Calculations on Pt2Zn4AlSi (P-6m2) with BLYP (remark: doubtful: it includes the strain energy of another functional's geometry) yield a formation energy of -0.37 eV/atom.
Calculations on In2GaTeSe2 (P3m1) with PBEsol+D3 (remark: doubtful: it includes the strain energy of another functional's geometry) yield a formation energy of -0.42 eV/atom.
With DFT (LDA), we obtain for ordered BiSb2O4Br0.5Cl0.5 (I4/mmm) (remark: doubtful: it includes the strain energy of another functional's geometry) a formation energy of -1.48 eV/atom.
Calculations on MgBeCd4Zn2Te8 (Cm) with DFT-r2SCAN yield a formation energy of -0.58 eV/atom.
Calculations on MgAu4CuAl2 (R-3m) with r²SCAN+D3(BJ)-ATM yield a formation energy of -0.36 eV/atom.
With AM05, we obtain for ordered Ba0.5Sr0.5Ca2PSb (I4mm) a formation energy of -1.05 eV/atom.
With DFT-r2SCAN, we obtain for Sc2Al3SiGe (Cm) a formation energy of -0.54 eV/atom.
With MACE-MPA-0 (machine-learned potential), we obtain for WAu4 (I4/m) a formation energy of 0.38 eV/atom.
With DFT-PBEsol, we obtain for Pt4B (R-3m) a formation energy of -0.14 eV/atom.
Calculations on Li3Hg2In3S8 (P-4) with vdW-DF2 yield a formation energy of -1.06 eV/atom.
Calculations on Ca4Zn3Sn (R-3m) with DFT-r2SCAN yield a formation energy of -0.37 eV/atom.
Calculations on TaCoNi2 (I-4m2) with DFT-r2SCAN yield a formation energy of -0.19 eV/atom.
Calculations on ZnCu2Al2Te6 (P1) with DFT (LDA) (remark: doubtful: it includes the strain energy of another functional's geometry) yield a formation energy of -0.12 eV/atom.
Calculations on ordered In0.8Ga0.2As0.2Sb0.8 (Imm2) with DFT (LDA) (remark: doubtful: it includes the strain energy of another functional's geometry) yield a formation energy of -0.11 eV/atom.
With DFT-HSE06, we obtain for Mo4Cr3 (I4/mmm) (remark: doubtful: it includes the strain energy of another functional's geometry) a formation energy of 0.54 eV/atom.
With DFT-r2SCAN, we obtain for Mn4Pd8MgInBi2 (C2/m) a formation energy of -0.45 eV/atom.
With vdW-DF2, we obtain for MnCo8 (I4/mmm) (remark: doubtful: it includes the strain energy of another functional's geometry) a formation energy of 0.06 eV/atom.
With AM05, we obtain for Cs2AgFeCl6 double perovskite (remark: not the ground state; doubtful: it includes the strain energy of another functional's geometry) a formation energy of -1.34 eV/atom.
Calculations on Mn2ZnO6 (P-31m) with DFT-PBEsol yield a formation energy of -1.45 eV/atom.
With PET-OMat-S (machine-learned potential), we obtain for ordered Ta0.5Nb2.5Te4 (Pm) a formation energy of -0.45 eV/atom.
Calculations on Ca2AlSi (Amm2) with r²SCAN+D3(BJ)-ATM yield a formation energy of -0.48 eV/atom.
With PET-MAD-S 1.6 (machine-learned potential), we obtain for Ba2N2F (C2/c) a formation energy of -1.74 eV/atom.
Calculations on Mg2Sn3O8 (C2/m) with MS2 (remark: doubtful: it includes the strain energy of another functional's geometry) yield a formation energy of -2.03 eV/atom.
With DFT-PBEsol, we obtain for ordered Ta0.6Nb0.4C (Immm) a formation energy of -0.67 eV/atom.
Calculations on ordered Zr0.25Ti0.75Se2 (P-3m1) with DFT (LDA) (remark: doubtful: it includes the strain energy of another functional's geometry) yield a formation energy of -1.16 eV/atom.
With DFT-r2SCAN, we obtain for Zr2TiNbN4 (P-6m2) a formation energy of -1.69 eV/atom.
With DFT-HSE06, we obtain for TiNb2Ga2 (P4/mbm) (remark: doubtful: it includes the strain energy of another functional's geometry) a formation energy of -0.46 eV/atom.
Calculations on Cd2Hg4S3Se3 (Cm) with DFT (LDA) (remark: doubtful: it includes the strain energy of another functional's geometry) yield a formation energy of -0.33 eV/atom.
With r²SCAN+D3(BJ)-ATM, we obtain for wolframite-type MgMoO4 a formation energy of -2.50 eV/atom. As measured, MgMoO4 (C2/m) has a formation enthalpy of -335.5 kcal/mol, or -2.425 eV/atom (298 K).
With PET-OMat-S (machine-learned potential), we obtain for Cd3SnSe4 (I-42m) a formation energy of -0.50 eV/atom.
With DFT-PBEsol, we obtain for Sr2CoCuP2 (P-6m2) a formation energy of -0.77 eV/atom.
With MACE-MPA-0+D3(BJ) (machine-learned potential), we obtain for BiIn3Se6 (P21/m) a formation energy of -0.50 eV/atom.